Computed values

## isolated Ir adatom on Rh(111) under 1.5% biaxial tensile strain
transition-state theory on r2SCAN+rVV10 with PBEsol's prefactor results
remark: not checked against measurements; functionals disagree on its spin; the slab's magnetism may be an artefact
rate constant k_hop(25 °C) per path, easiest direction: 3.7e+08 s⁻¹
rate constant k_hop(100 °C) per path, easiest direction: 2.2e+09 s⁻¹
rate constant k_hop(250 °C) per path, easiest direction: 1.7e+10 s⁻¹
rate constant k_hop(400 °C) per path, easiest direction: 5.2e+10 s⁻¹

## one adsorbed Ru atom on a (110)-oriented W substrate compressed by 1.5% along both in-plane directions
transition-state theory on PBEsol with r2SCAN+rVV10's prefactor results
remark: not checked against measurements
rate constant k_hop(25 °C) per path, easiest direction: 0.0018 s⁻¹
rate constant k_hop(100 °C) per path, easiest direction: 1.9 s⁻¹
rate constant k_hop(250 °C) per path, easiest direction: 5200 s⁻¹
rate constant k_hop(400 °C) per path, easiest direction: 420000 s⁻¹

## a single Cu adatom on two layers of pseudomorphic Mo on Ta(110)
transition-state theory on RPBE with r2SCAN+rVV10's prefactor results
remark: not checked against measurements; the added element's arrangement is assumed
rate constant k_hop(25 °C) per path, easiest direction: 4.7e+07 s⁻¹
rate constant k_hop(100 °C) per path, easiest direction: 3.5e+08 s⁻¹
rate constant k_hop(250 °C) per path, easiest direction: 3.4e+09 s⁻¹
rate constant k_hop(400 °C) per path, easiest direction: 1.2e+10 s⁻¹

## a single Mo adatom on Co(0001) with Au in a quarter of its top layer
transition-state theory on r2SCAN+rVV10 with RPBE's prefactor results
remark: not checked against measurements; functionals disagree on its spin; the added element's arrangement is assumed
rate constant k_hop(25 °C) per path, easiest direction: 290 s⁻¹
rate constant k_hop(100 °C) per path, easiest direction: 33000 s⁻¹
rate constant k_hop(250 °C) per path, easiest direction: 7.5e+06 s⁻¹
rate constant k_hop(400 °C) per path, easiest direction: 1.5e+08 s⁻¹

## single Ir adatom on Rh_1ML/Ir(111) (pseudomorphic)
transition-state theory on RPBE with r2SCAN+rVV10's prefactor results
remark: not checked against measurements; the added element's arrangement is assumed
rate constant k_hop(25 °C) per path, easiest direction: 3.2e+08 s⁻¹
rate constant k_hop(100 °C) per path, easiest direction: 1.8e+09 s⁻¹
rate constant k_hop(250 °C) per path, easiest direction: 1.3e+10 s⁻¹
rate constant k_hop(400 °C) per path, easiest direction: 4e+10 s⁻¹

## a single Ru adatom on one layer of pseudomorphic Pd on Cu(100)
transition-state theory on RPBE with r2SCAN+rVV10's prefactor results
remark: not checked against measurements; the adatom is metastable, as it's lower once it enters or rearranges the surface; the adatom is partly embedded, or the surface buckles under it; probably depends on the cell's size; the added element's arrangement is assumed
rate constant k_hop(25 °C) per path, easiest direction: 45 s⁻¹
rate constant k_hop(100 °C) per path, easiest direction: 6900 s⁻¹
rate constant k_hop(250 °C) per path, easiest direction: 2.2e+06 s⁻¹
rate constant k_hop(400 °C) per path, easiest direction: 5.2e+07 s⁻¹

## isolated Ru adatom on Ti(0001) under 3% biaxial tensile strain
transition-state theory on r2SCAN+rVV10 with PBEsol's prefactor results
remark: not checked against measurements
rate constant k_hop(25 °C) per path, easiest direction: 1.3e+09 s⁻¹
rate constant k_hop(100 °C) per path, easiest direction: 5.9e+09 s⁻¹
rate constant k_hop(250 °C) per path, easiest direction: 3.3e+10 s⁻¹
rate constant k_hop(400 °C) per path, easiest direction: 8.7e+10 s⁻¹

## single Mo adatom on a pseudomorphic Ta overlayer two atomic layers thick on Mo(110)
transition-state theory on r2SCAN+rVV10 results
remark: not checked against measurements; the added element's arrangement is assumed
rate constant k_hop(25 °C) per path, easiest direction: 50000 s⁻¹
rate constant k_hop(100 °C) per path, easiest direction: 1.8e+06 s⁻¹
rate constant k_hop(250 °C) per path, easiest direction: 1e+08 s⁻¹
rate constant k_hop(400 °C) per path, easiest direction: 9.7e+08 s⁻¹

## Al adatom on Ni(111)
transition-state theory on r2SCAN+rVV10 with RPBE's prefactor results
remark: this method missed its lab check on barriers; only a scale, as the barrier is under 3 kT
rate constant k_hop(100 °C) per path, easiest direction: 2.2e+11 s⁻¹
rate constant k_hop(250 °C) per path, easiest direction: 4.6e+11 s⁻¹
rate constant k_hop(400 °C) per path, easiest direction: 6.9e+11 s⁻¹

## single Pd adatom on a 1-ML pseudomorphic Pd film on Ru(0001)
transition-state theory on r2SCAN+rVV10 results
remark: not checked against measurements; the added element's arrangement is assumed
rate constant k_hop(25 °C) per path, easiest direction: 5e+10 s⁻¹

## H adatom on Ag(111)
transition-state theory on RPBE with r2SCAN+rVV10's prefactor results
remark: the same calculation in r2SCAN+rVV10 missed its lab check on barriers
rate constant k_hop(25 °C) per path, easiest direction: 2.4e+11 s⁻¹
rate constant k_hop(100 °C) per path, easiest direction: 5.2e+11 s⁻¹

## graphene-supported single Fe adatom
transition-state theory on r2SCAN+rVV10 results
remark: this method missed its lab check on barriers; functionals disagree on its spin; only a scale, as the barrier is under 3 kT
rate constant k_hop(25 °C) per path, easiest direction: 1e+11 s⁻¹
rate constant k_hop(100 °C) per path, easiest direction: 1.9e+11 s⁻¹
rate constant k_hop(250 °C) per path, easiest direction: 3.8e+11 s⁻¹
rate constant k_hop(400 °C) per path, easiest direction: 5.6e+11 s⁻¹

## Ag monomer on bare TiN(100)
transition-state theory on rev-vdW-DF2 with r2SCAN+rVV10's prefactor results
remark: the same calculation in r2SCAN+rVV10 missed its lab check on barriers; the program warned about an electronic state; only a scale, as the barrier is under 3 kT
rate constant k_hop(25 °C) per path, easiest direction: 4.5e+11 s⁻¹
rate constant k_hop(100 °C) per path, easiest direction: 5.7e+11 s⁻¹
rate constant k_hop(250 °C) per path, easiest direction: 7.4e+11 s⁻¹
rate constant k_hop(400 °C) per path, easiest direction: 8.5e+11 s⁻¹

## single Bi adatom on one-layer MoS2
transition-state theory on PBEsol with r2SCAN+rVV10's prefactor results
remark: the same calculation in r2SCAN+rVV10 missed its lab check on barriers; the program warned about an electronic state; only a scale, as the barrier is under 3 kT
rate constant k_hop(25 °C) per path, easiest direction: 5.1e+10 s⁻¹
rate constant k_hop(100 °C) per path, easiest direction: 8.1e+10 s⁻¹
rate constant k_hop(250 °C) per path, easiest direction: 1.4e+11 s⁻¹
rate constant k_hop(400 °C) per path, easiest direction: 1.8e+11 s⁻¹

## lone Au atom adsorbed on Cl-covered Si(100)-2×1 (two Cl per dimer, one on each Si atom)
transition-state theory on HSE06//r2SCAN+rVV10 with r2SCAN+rVV10's prefactor results
remark: the same calculation in r2SCAN+rVV10 missed its lab check on barriers; it lies within the top layers, so is no ordinary adatom; only a scale, as the barrier is under 3 kT
rate constant k_hop(100 °C) per path, easiest direction: 5.6e+10 s⁻¹
rate constant k_hop(250 °C) per path, easiest direction: 1.2e+11 s⁻¹
rate constant k_hop(400 °C) per path, easiest direction: 1.7e+11 s⁻¹

## single gold adatom on Au(111) under a 1.5% biaxial tensile strain
transition-state theory on RPBE with r2SCAN+rVV10's prefactor results
remark: not checked against measurements
rate constant k_hop(25 °C) per path, easiest direction: 9.4e+09 s⁻¹
rate constant k_hop(100 °C) per path, easiest direction: 2.6e+10 s⁻¹

## F adatom on Pd(111)
transition-state theory on r2SCAN+rVV10 with PBEsol's prefactor results
remark: this method missed its lab check on barriers; the slab's magnetism may be an artefact
rate constant k_hop(25 °C) per path, easiest direction: 8.2e+09 s⁻¹
rate constant k_hop(100 °C) per path, easiest direction: 3.3e+10 s⁻¹
rate constant k_hop(250 °C) per path, easiest direction: 1.6e+11 s⁻¹
rate constant k_hop(400 °C) per path, easiest direction: 3.9e+11 s⁻¹

## lone P atom on otherwise adsorbate-free θ-TaN(0001) with Ta as the outermost layer
transition-state theory on RPBE with rev-vdW-DF2's prefactor results
remark: the same calculation in r2SCAN+rVV10 missed its lab check on barriers
rate constant k_hop(25 °C) per path, easiest direction: 19 s⁻¹
rate constant k_hop(100 °C) per path, easiest direction: 3800 s⁻¹
rate constant k_hop(250 °C) per path, easiest direction: 1.6e+06 s⁻¹
rate constant k_hop(400 °C) per path, easiest direction: 4.5e+07 s⁻¹